rhombohedral IGZO in R3m, substitutional platinum on the gallium site (Pt(Ga)), ordered model, q = 0, 1 unpaired electron(s), 1×10²⁰ cm⁻³ defects, direction-averaged
functional: PBEsol (partly with r2SCAN force constants) + T-matrix and Boltzmann transport
remark: the same calculation in r2SCAN missed its lab check; leaves out scattering by the defect's spin or reorientation; the real, disordered material conducts heat much less well
κph at 300 K for a 20 nm phonon-boundary scattering length: 4.36 W m⁻¹ K⁻¹
κph at 300 K for a 100 nm phonon-boundary scattering length: 6.61 W m⁻¹ K⁻¹
κph at 300 K for a 1000 nm phonon-boundary scattering length: 9.97 W m⁻¹ K⁻¹

rutile SnO2 in P42/mnm, interstitial Cu, charge +2, 1 unpaired electron, no free-carrier scattering, averaged over directions
functional: r2SCAN + T-matrix and Boltzmann transport
remark: this method missed its lab check on dopants that give free carriers; the defect's scattering is probably a little low; leaves out scattering by the defect's spin or reorientation
phonon thermal conductivity at 300 K and a defect density of 1 × 10¹⁷ cm⁻³: 47.1 W m⁻¹ K⁻¹
lattice thermal conductivity κL (300 K, 1e18 defects/cm³): 46.8 W m⁻¹ K⁻¹
phonon contribution to the thermal conductivity at 300 K with 1 × 10¹⁹ defects per cm³: 43.8 W m⁻¹ K⁻¹
phonon thermal conductivity at 300 K and a defect density of 1 × 10²⁰ cm⁻³: 29.8 W m⁻¹ K⁻¹
κph (T = 300 K, n_def = 1 × 10²¹ cm⁻³): 12.0 W m⁻¹ K⁻¹

zinc telluride, substitutional tin on the tellurium site (Sn(Te)), q = -2, n_def = 1 × 10²⁰ cm⁻³, no scattering by free carriers
functional: r2SCAN + T-matrix and Boltzmann transport
remark: this method missed its lab check on dopants that give free carriers; the defect's scattering is probably a little low; the change in the bonds probably reaches beyond the atoms calculated
κph at 300 K for a 20 nm phonon-boundary scattering length: 2.44 W m⁻¹ K⁻¹
κph at 300 K for a 100 nm phonon-boundary scattering length: 4.97 W m⁻¹ K⁻¹
κph at 300 K for a 1000 nm phonon-boundary scattering length: 9.75 W m⁻¹ K⁻¹

gallium(III) nitride, iron at an interstitial site (Feᵢ), q = +3, S = 5/2, n_def = 1×10²⁰ cm⁻³, without phonon–carrier scattering, orientational average
functional: HSE06 (partly with r2SCAN force constants) + T-matrix and Boltzmann transport
remark: the same calculation in r2SCAN missed its lab check on dopants that give free carriers; the defect's scattering is probably a little low; leaves out scattering by the defect's spin or reorientation
lattice thermal conductivity at 300 K with defect scattering from force-constant changes only (defect mass neglected): 101 W m⁻¹ K⁻¹

alpha-gallia, substitutional arsenic on the oxygen site (As(O)), charge state +5, off-site As (interstitial–vacancy-like), free-carrier scattering neglected, defect concentration 1×10²⁰ cm⁻³, directionally averaged
functional: HSE06 (partly with r2SCAN force constants) + T-matrix and Boltzmann transport
remark: the same calculation in r2SCAN missed its lab check on dopants that give free carriers; the defect's scattering is probably a little low; rough, as a distortion around the defect is nearly unstable
κL (300 K, defect IFC perturbation only): 8.10 W m⁻¹ K⁻¹

4H-SiC in P63mc, interstitial Au, 4H polytype, charge +1, no free-carrier scattering, 1e20 defects/cm³, averaged over directions
functional: r2SCAN + T-matrix and Boltzmann transport
remark: this method missed its lab check on dopants that give free carriers; the defect's scattering is probably a little low; rough, as a distortion around the defect is nearly unstable; its structure depends on the supercell's size
κph at 300 K for a 20 nm phonon-boundary scattering length: 23.2 W m⁻¹ K⁻¹
κph at 300 K for a 100 nm phonon-boundary scattering length: 46.3 W m⁻¹ K⁻¹
κph at 300 K for a 1000 nm phonon-boundary scattering length: 69.6 W m⁻¹ K⁻¹